MnGa4 (Im-3m) | rVV10 (remark: not the ground state) | magnetic moment 0.12 Bohr magnetons per atom
TiVO4 (I-4m2) | TPSS | magnetic moment 0.17 Bohr magnetons per atom
GdCuSTe (R-3m), +0.5% strain applied along the [0001] axis | DFT-HSE06 | magnetic moment 1.75 Bohr magnetons per atom
cubic perovskite TlMnCl3 (Pm-3m) | DFT-r2SCAN | magnetic moment 0.00 Bohr magnetons per atom